Calculations on the band of the antisymmetric C-H stretch of CH2 bonded to C and Ir (one mode per cell) at the reacting site after the step Pt(MeCp)Me3 → C9H15Pt* + H* (Pt(MeCp)Me3 dissociates at a C-H bond of the ring's methyl) on Ir(111) (clean) (cell covering 1.0 square nanometres) with rev-vdW-DF2 (remark: such values missed their lab check in r2SCAN+rVV10; the product may have lower forms) yield a wave number (harmonic) of 3049 cm^-1.

Calculations on a single W adatom on Mg(0001) with DFT (PBEsol) (remark: the same calculation in r2SCAN+rVV10 missed its lab check on barriers; the adatom is metastable, as it's lower once it enters or rearranges the surface) yield a hopping barrier along the easiest diffusion direction of 0.052 eV and an activation energy for adatom exchange with a surface atom of 0.042 eV.